Calculated properties

compound  case  method  remark  result
CH₂NC on N-terminated ε-TaN(101̄1)  -  RPBE//rev-vdW-DF2  the same calculation in rev-vdW-DF2 missed its lab check  ΔE_form with CH₄, NH₃ and H₂ gases as the energy reference 2.78 eV
BH₂ adsorbate on Ru(0001)  -  rev-vdW-DF2  this method missed its lab check  ΔE_form (ref. BH₃(g) and H₂(g)) -2.30 eV
interstitial O in amorphous In-Zn oxide (In:Zn = 1:5)  at a site where it rests at charge 0 as a peroxide ion, with O bonded to Zn at 1.96 Å, Zn at 2.01 Å, Zn at 2.17 Å, and O bonded to Zn at 2.05 Å, In at 2.20 Å, Fermi level at the conduction band minimum, against ½O2  DFT (r2SCAN)  a learned potential made the glass; not checked against measurements, and a related check on crystals missed; one site in one model  E_f (q = 0) 0.97 eV; E_f (q = -2) 0.00 eV
NH adsorbed on Si-terminated NiSi2(111)  -  r2SCAN+rVV10//rev-vdW-DF2  the same calculation in rev-vdW-DF2 missed its lab check  ΔE_form (ref. NH₃(g) and H₂(g)) 0.58 eV